At the DD-RSH-CAM level, CuInSnSe₄ in I4̄ shows a theoretical smallest valence-to-conduction band gap at the same k-point of 1.568 eV. According to rigid-ion Morse (force field), CaZn₃O₄ in Amm2 has a Hill-averaged shear modulus G_H of 17.53 GPa, a Hill Young's modulus E_H of 49.93 GPa, a ν_VRH of 0.424, a polycrystalline longitudinal sound velocity of 5.424 km s⁻¹, an aggregate shear-wave velocity V_S of 1.967 km s⁻¹ and a Debye temperature from elastic constants of 277.6 K. According to DFT-r2SCAN, MgAgBi in P4/nmm (remark: without LO-TO splitting) has a highest optical phonon frequency at Γ of 176 1/cm. At the BLYP level, LaCu₃B in Pm3̄m (lattice parameters set to LaRh₃B values) shows a theoretical band gap of 0.00 eV. At the DFT-r2SCAN level, NbTa₂W₃ in Cmm2 shows a ρ(300 K) of 12.5 μΩ·cm. At the PET-OMat-S (machine-learned potential) level, Sn₂SeS in C2/m shows an average volume per atom of 26.4 Å³/atom. At the DFT-PBEsol level, L10 NiFe in P4/mmm (uniaxial strain ε = +1.5% along [100]) (remark: doubtful) shows a mean Fermi velocity ⟨v_F⟩ of 4.469 10⁵ m/s. According to DFT-r2SCAN, Zr₃Ga in Pm3̄m has a calculated density of 6.960 g/cc, an average nearest-neighbour interatomic distance of 3.071 Å, a lattice parameter a of 4.343 Å and an average Ga-site bond length (12 nearest neighbors) of 3.071 Å. At the r2SCAN+rVV10 level, InBN₂ in P4̄m2 shows a m_e* of 0.18 mₑ. At the PET-OMAD-S (machine-learned potential) level, Mn in R3̄m (+2% (0001) biaxial strain, out-of-plane dimension fixed) shows a total energy per atom referenced to zero strain of 16.69 meV atom⁻¹ and a half-trace of the in-plane stress tensor (compression negative) of 11.73 GPa. At the GW (G₀W₀@r2SCAN) level, MgZnCd₂Te₄ in Cm ((010)-plane biaxial strain: +1.5%) shows a theoretical band gap of 2.07 eV. At the OFR2 level, MnO in Cmc2₁ shows a net magnetic moment μ of 0.00 μB/atom. At the HSE12s+SOC level, BaAgSi in P63/mmc (on the lattice of BaCuSi) shows a DOS within ~0.2 eV of E_F of 0.505 states/eV per atom. At the AM05 level, TiV₂ in I4/mmm shows a DOS within ~0.2 eV of E_F of 1.540 states/eV per atom and a mean Fermi velocity ⟨v_F⟩ of 2.763 10⁵ m/s. At the SevenNet-l3i5+D3(BJ) (machine-learned potential) level, AgGeNS in C2/c shows an average volume per atom of 19.6 Å³/atom. At the DFT-HSE06 level, In₂AlP₂Sb in P3m1 shows a theoretical band gap of 0.94 eV. At the MACE-MPA-0 (machine-learned potential) level, Ba₅Sb₂OSe in P4/mmm (remark: without LO-TO splitting) shows a highest optical phonon frequency at Γ of 191 1/cm. According to DFT-HSE06, AlNi₂Cu₃ in P6/mmm has a min. optical phonon freq. at Γ (imag. as negative) of -107.9 1/cm. According to DFT-PBEsol, BeZn₃S₂TeSe in Amm2 has a bulk modulus B_0 of 69 GPa. At the PBEsol+DMFT level, MnRhTe in F4̄3m shows a theoretical band gap of 0.00 eV. According to PBEsol+DMFT, NbW3 in Immm has a largest paramagnetic-state d-shell local moment at long times of 0.000 Bohr magnetons, a maximum equal-time d-shell moment of 1.700 Bohr magnetons and a quasiparticle mass enhancement of 1.019. According to DFT-r2SCAN, BaCaCuGa in R3m has a theoretical band gap of 0.00 eV. According to DFT-r2SCAN, HfMoGa in Imma has a λ of 0.457 and a conduction-electron mean free path at 300 K of 4.817 nm. At the DFT-HSE06 level, wolframite NiWO₄ ((001)-plane biaxial strain: +1%) (remark: not the ground state) shows a maximum distance from W to its first-shell neighbors of 2.127 Å and a strain along the (001) plane normal of -0.699 %.